First-principles data

Calculations on an isolated Ag adatom on Ru(0001) under 1.5% biaxial tensile strain with transition-state theory on r²SCAN+rVV10 (remark: not checked against measurements; the program warned about an electronic state; only a scale, as the barrier is under 3 kT) yield a rate per path of hopping in the easiest direction (25 °C) of 6.3e+10 s⁻¹, a rate per path of hopping in the easiest direction (100 °C) of 1.1e+11 s⁻¹, a rate per path of hopping in the easiest direction (250 °C) of 2.2e+11 s⁻¹ and a rate per path of hopping in the easiest direction (400 °C) of 3.2e+11 s⁻¹.